DFT results

According to LAK ΔSCF on r2SCAN geometries, an O atom (neighbours In at 2.09 Å (which has 4 O), In at 2.10 Å (5 O), In at 2.14 Å (5 O); 2.46 Å from the defect) at an O vacancy holding one H (charge +1; as H on metal; the missing O was bonded to 3 In; nearest metals In at 1.9 Å, In at 2.1 Å, In at 2.1 Å, Zn at 3.2 Å and Zn at 3.4 Å) in low-density a-InGaZnO₄ (ρ = 4.75 g/cm³) (remark: not checked against measurements; a learned potential made the glass; without the cell's charged background, about 0.2 eV higher per unit of positive charge) has an oxygen 1s core-level binding energy minus its mean value in the film without defects of -0.32 eV.